When Ir3Ge2 (P-3m1) is calculated with r2SCAN meta-GGA, the magnetization M is 0.0 Bohr magnetons per atom.

We ran r2SCAN meta-GGA on famatinite In₀.₂₅Ga₀.₇₅As and found that its magnetization M is 0.0 Bohr magnetons per atom.

When tetragonal CuAlO₂ (I4̄m2) is calculated with r²SCAN+U, the magnetization M is 0.0 Bohr magnetons per atom.

We ran r2SCAN meta-GGA on monoclinic Ra₂BaNb₂O₈ (C2/c) and found that its magnetization M is 0.0 Bohr magnetons per atom.

We ran r2SCAN meta-GGA on TmBO3 (C2/c) (remark: 4f moments left out) and found that its magnetization M is 0.0 Bohr magnetons per atom.

When Co4AlB4 (Immm) is calculated with r2SCAN meta-GGA, the magnetization M is 0.0 Bohr magnetons per atom.

We ran r²SCAN+rVV10 on trigonal ScNbTe₃ (P3m1) and found that its magnetization M is 0.0 Bohr magnetons per atom.

We ran r2SCAN meta-GGA on Zr5Si4 (P41212) and found that its magnetization M is 0.0 Bohr magnetons per atom.